Hf9C2N8 (space group P-1) by r2SCAN → bulk modulus B0 249 GPa
AsTe3Y3 (space group I4132) by r2SCAN+rVV10 → bulk modulus B0 47 GPa
CsScHf3N5 (space group R3m) by r2SCAN → bulk modulus B0 162 GPa
magnesium indium technetium oxide MgIn14TcO24 (space group P-1) by r2SCAN → bulk modulus B0 167 GPa
calcium palladium oxide Ca2Pd3O5 (space group Cmmm) by r2SCAN → bulk modulus B0 160 GPa
lead manganese oxide PbMn4O9 (space group C2/m) by r2SCAN+U+rVV10 → bulk modulus B0 63 GPa
cesium zirconium tin telluride Cs2ZrSnTe4 (space group P2/c) by r2SCAN+rVV10 → bulk modulus B0 30 GPa
Pd3Pb3Bi4 (space group Cmcm) by r2SCAN → bulk modulus B0 68 GPa